First-principles data

nitrogen on the oxygen site near the interface of a-HfO2 on a-InGaZn4O7, interface 2, depth 1.7 Å into a-HfO2, 3 hafnium neighbors by HSE (remark: one site in one model) → net spin moment (charge state +1) 0.00 μB, length of the N atom's shortest bond, to O (charge state +1) 1.472 Å, intrinsic atomic orbital (IAO) charge of the N atom (charge state +1) -0.62 e
substitutional C on the Si site near the interface of nitrided SiO2 on 4H-SiC(11-20), 0.9 Å into the 4H-SiC from interface 1, at a site bonded to 1 C + 2 N + 1 O by HSE (remark: one site in one model) → net spin moment (charge state +1) 1 μB, length of the C atom's shortest bond, to O (charge state +1) 1.329 Å, intrinsic atomic orbital (IAO) charge of the C atom (charge state +1) 0.56 e, largest Hirshfeld spin of one atom, on C (charge state +1) 0.56 μB
hydrogen at an interstitial site near the junction of orthorhombic-phase HfO2(100) and amorphous Al2O3, within amorphous Al2O3, 3.6 Å off interface 1, attached to 1 O in charge state q = +1, to 2 Al in charge state q = -1 by HSE (remark: one site in one model) → net spin moment (charge state -1) 0.00 μB, length of the H atom's shortest bond, to Al (charge state -1) 1.577 Å, intrinsic atomic orbital (IAO) charge of the H atom (charge state -1) -0.29 e
Ga-site vacancy with H added, near the interface of Al2O3 on GaN(0001), 3.4 Å inside GaN from interface 1, Al2O3/GaN on the (0001) Ga face by HSE (remark: one site in one model) → net spin moment (charge state 0) 2 μB, length of the H atom's shortest bond, to N (charge state 0) 1.025 Å, intrinsic atomic orbital (IAO) charge of the H atom (charge state 0) 0.31 e, largest Hirshfeld spin of one atom, on N (charge state 0) 0.74 μB
Al dangling bond backed by three N, with the Al replaced by Si, near the Si3N4/polar Al0.25Ga0.75N interfaces, 0.7 Å inside Al0.25Ga0.75N from interface 1, where its (0001) metal face meets Si3N4 by HSE (remark: one site in one model) → net spin moment (charge state -2) 0.00 μB, length of the Si atom's shortest bond, to N (charge state -2) 1.843 Å, intrinsic atomic orbital (IAO) charge of the Si atom (charge state -2) 0.64 e
interface-adjacent O interstitial in the HfO2/GaN(0001) heterostructure, 0.3 Å into the GaN from interface 1, the Ga face, (0001), of GaN against HfO2, bonded to 1 Ga + 1 N at charge 0, bonded to 1 Ga + 2 Hf at charge -2 by HSE (remark: one site in one model; the defect moves or rebonds away from this site; its depth differs with its charge) → net spin moment (charge state -2) 0.00 μB, length of the O atom's shortest bond, to Ga (charge state -2) 1.927 Å, intrinsic atomic orbital (IAO) charge of the O atom (charge state -2) -0.77 e
missing Si atom close to the HfSiO4/Si(001) heterointerface, 4-fold Si-coordinated site in Si, 4.6 Å away from interface 1, where the upper Si(001) face meets HfSiO4 by HSE (remark: one site in one model) → net spin moment (charge state -2) 0.00 μB, shortest distance across the vacancy, Si-Si (charge state -2) 2.56 Å
(001) silicon with a Si4O5N2 overlayer, Si dangling bond (backed by three Si, a centre of the Pb family) with added NH2 near the interface, at a depth of 0.9 Å in the Si from interface 1 by HSE (remark: one site in one model) → net spin moment (charge state 0) 0.00 μB
V_O–N complex near the o-Hf0.5Zr0.5O2(100)/a-Al2O3 interface, 0.0 Å deep in a-Al2O3, measured from interface 1 by HSE (remark: one site in one model) → net spin moment (charge state +2) 1 μB, length of the N atom's shortest bond, to O (charge state +2) 1.344 Å, intrinsic atomic orbital (IAO) charge of the N atom (charge state +2) -0.36 e, largest Hirshfeld spin of one atom, on N (charge state +2) 0.53 μB
(V_N + F) near the interface of polar-oriented GaN with overlying Si3N4, 3.9 Å inside GaN from interface 1, Si3N4/GaN on the (0001) Ga face by HSE (remark: one site in one model) → net spin moment (charge state 0) 0.00 μB, length of the F atom's shortest bond, to Ga (charge state 0) 1.866 Å, intrinsic atomic orbital (IAO) charge of the F atom (charge state 0) -0.46 e
substitutional carbon (C_O) with additional hydrogen near the a-HfO2/a-In3GaZn2O8 heterointerface, 6.4 Å deep in a-In3GaZn2O8, measured from interface 2 by HSE (remark: one site in one model; the passivant doesn't stay bonded at the defect) → net spin moment (charge state +7) 0.00 μB
V_Si + 3 H near the Si3N4/Si(001) interface, at a depth of 3.8 Å in the Si from interface 1 by HSE (remark: one site in one model) → net spin moment (charge state 0) 1 μB, largest Hirshfeld spin of one atom, on Si (charge state 0) 0.50 μB
an O vacancy with added H and OH near the interface of SiO2 on Si(001) (model 3), 5.6 Å into the amorphous SiO2 from interface 1 by HSE (remark: one site in one model) → net spin moment (charge state 0) 0.00 μB
one Se atom on free-standing monolayer 1H-WSe2 with two Se vacancies, one in each face and as close as they can be, at the saddle point for passage through the sheet by r2SCAN+rVV10 (remark: bonds of the sheet break open; changing places with one of the sheet's atoms may be far easier) → net spin moment 2 μB
Si-site vacancy close to the interface of a ZrO2/SiO2 bilayer on Si(001), 4-fold Si-coordinated site in Si, 7.2 Å away from interface 1, where the upper Si(001) face meets SiO2 by HSE (remark: one site in one model) → net spin moment (charge state +1) 1 μB, shortest distance across the vacancy, Si-Si (charge state +1) 3.55 Å, largest Hirshfeld spin of one atom, on Si (charge state +1) 0.47 μB
As vacancy near the interface of Al2O3 on As-terminated In0.5Ga0.5As(001), IF 1, upper As-terminated (001) In0.5Ga0.5As face against Al2O3, depth 9.7 Å in In0.5Ga0.5As, NN: 2 Ga, 2 In by HSE (remark: one site in one model; the defect moves or rebonds away from this site) → net spin moment (charge state -3) 0.00 μB, shortest distance across the vacancy, Ga-In (charge state -3) 2.68 Å
Ga-site vacancy close to the SiO2/GaN(1-100) interface, 4.3 Å into the GaN from interface 2, site bonded to 4 N by HSE (remark: one site in one model) → net spin moment (charge state -3) 0.00 μB, shortest distance across the vacancy, N-N (charge state -3) 3.50 Å
V_O+NH defect near the interface of monoclinic-phase HfO2(001) on amorphous SiO2, 0.2 Å from interface 1 in m-HfO2 by HSE (remark: one site in one model) → net spin moment (charge state 0) 0.00 μB
interstitial H near the interface of pseudomorphic Ge on Si(001), bonded to 2 Ge (charge +1) or 1 Ge (charge -1), 7.3 Å into Ge from interface 1 by HSE (remark: one site in one model) → net spin moment (charge state +1) 0.00 μB, length of the H atom's shortest bond, to Ge (charge state +1) 1.636 Å, intrinsic atomic orbital (IAO) charge of the H atom (charge state +1) -0.10 e
O vacancy with added NH near the interface of amorphous La2O3 on amorphous SiO2, 1.8 Å deep in a-La2O3, measured from interface 1 by HSE (remark: one site in one model; the passivant doesn't stay bonded at the defect) → net spin moment (charge state +5) 1 μB, largest Hirshfeld spin of one atom, on N (charge state +5) 0.49 μB
zinc on the hafnium site near the interface of a-HfO2 on a-InGa3Zn2O8, interface 1, depth 1.7 Å into a-HfO2, 6 oxygen neighbors by HSE (remark: one site in one model) → net spin moment (charge state 0) 0.00 μB, length of the Zn atom's shortest bond, to O (charge state 0) 1.977 Å, intrinsic atomic orbital (IAO) charge of the Zn atom (charge state 0) 1.51 e
O vacancy defect near the interface of an amorphous SiO2 film with a β-Ga2O3(010) substrate, interface 1, depth 0.4 Å into a-SiO2, CN(Ga) = 2, CN(Si) = 1 by HSE (remark: one site in one model) → net spin moment (charge state +2) 0.00 μB, shortest distance across the vacancy, Ga-Ga (charge state +2) 3.24 Å
one H atom on free-standing graphene with a six-atom hole (one ring) whose 6 rim atoms each carry one H, at the saddle point for passage through the sheet by r2SCAN+rVV10 (remark: changing places with one of the sheet's atoms may be far easier; changing places with one of the sheet's atoms is probably far easier) → net spin moment 1 μB
O_i near the a-Al2O3/a-InGa3Zn2O8 interface, 0.2 Å inside amorphous Al2O3 from interface 1, 1×Ga + 1×O bonding in charge state +1, 2×Ga + 1×Zn in charge state -2 by HSE (remark: one site in one model) → net spin moment (charge state 0) 0.00 μB, length of the O atom's shortest bond, to O (charge state 0) 1.453 Å, intrinsic atomic orbital (IAO) charge of the O atom (charge state 0) -0.45 e
silicon vacancy (V_Si) near the interface of SiO2 with (110)-oriented Si0.75Ge0.25 coherently strained to silicon, 8.7 Å into the Si0.75Ge0.25 from interface 1, site bonded to 4 Si by HSE (remark: one site in one model; the defect moves or rebonds away from this site; its rebonding leaves an atom further out short of a bond) → net spin moment (charge state -3) 1 μB, shortest distance across the vacancy, Si-Si (charge state -3) 2.36 Å, largest Hirshfeld spin of one atom, on Si (charge state -3) 0.19 μB
substitutional carbon (C_O) with additional hydrogen near the a-Al2O3/a-InGaZn4O7 heterointerface, 0.3 Å deep in a-Al2O3, measured from interface 1 by HSE (remark: one site in one model) → net spin moment (charge state +3) 0.00 μB
O vacancy defect near the interface of an amorphous Al2O3 film with a β-Ga2O3(-201) substrate, 6.0 Å into β-Ga2O3 from interface 1, site bonded to 4 Ga by HSE (remark: one site in one model) → net spin moment (charge state +2) 0.00 μB, shortest distance across the vacancy, Ga-Ga (charge state +2) 3.33 Å
As vacancy near the interface of pseudomorphic In0.5Ga0.5As on InP(001), d_int = 9.6 Å in In0.5Ga0.5As (interface #2), 1NN shell: 2 Ga, 2 In by HSE (remark: one site in one model) → net spin moment (charge state +3) 0.00 μB, shortest distance across the vacancy, In-In (charge state +3) 4.98 Å
O vacancy in the vicinity of the a-HfO2/a-La2O3 interface, interface 2, depth 1.5 Å into a-La2O3, CN(Hf) = 1, CN(La) = 2 by HSE (remark: one site in one model) → net spin moment (charge state +2) 0.00 μB, shortest distance across the vacancy, Hf-La (charge state +2) 4.06 Å
a Ge vacancy near the interface of HfO2 on Ge(001), 7.5 Å into the Ge from interface 1, the upper (001) face of Ge against HfO2, at a site bonded to 4 Ge by HSE (remark: one site in one model) → net spin moment (charge state -2) 0.00 μB, shortest distance across the vacancy, Ge-Ge (charge state -2) 3.11 Å
one Cl atom on free-standing monolayer h-BN with a six-atom hole (one ring) whose 6 rim atoms each carry one H, where it lands by rev-vdW-DF2 on r2SCAN+rVV10 geometries → net spin moment 1 μB
interface-adjacent H interstitial in the Al2SiO5/GaN(0001) heterostructure, 5.1 Å from interface 2 toward the GaN bulk, N-polar GaN(000-1) in contact with Al2SiO5, +1 charge state bonded to 1 N, -1 charge state bonded to 3 Ga by HSE (remark: one site in one model) → net spin moment (charge state 0) 1 μB, intrinsic atomic orbital (IAO) charge of the H atom (charge state 0) 0.05 e, largest Hirshfeld spin of one atom, on H (charge state 0) 0.36 μB